[r2SCAN meta-GGA] cubic scandium oxide (Ia-3, cubic), Mn diffusing interstitially, path: the lowest for long-range travel, charge +3 (remark: a rival form or path lies close; the supercell may bias an open shell's anisotropy; not checked against measurements): rate of change of the diffusion barrier with equibiaxial tensile strain in the (001) plane, lowest value over orientations = -235 meV/%, strain derivative of the migration barrier for biaxial strain in the (001) plane (tensile positive), maximum over orientations = 39 meV/%, minimum strain derivative of the migration barrier over orientations, uniaxial stress along [110] (tensile strain positive) = -170 meV/%, upper limit over orientations of the slope of hopping barrier versus tensile strain, uniaxial loading along [110] = 50 meV/%
[HSE06 hybrid DFT] α-quartz GeO2 (P3121), V migration by the interstitial mechanism, path: the lowest for long-range travel along one line, charge +2 (remark: a rival form or path lies close; the supercell may bias an open shell's anisotropy; not checked against measurements): strain derivative of the migration barrier for biaxial strain in the (001) plane (tensile positive) = -18 meV/%, minimum strain derivative of the migration barrier over orientations, uniaxial stress along [100] (tensile strain positive) = -32 meV/%, upper limit over orientations of the slope of hopping barrier versus tensile strain, uniaxial loading along [100] = 10 meV/%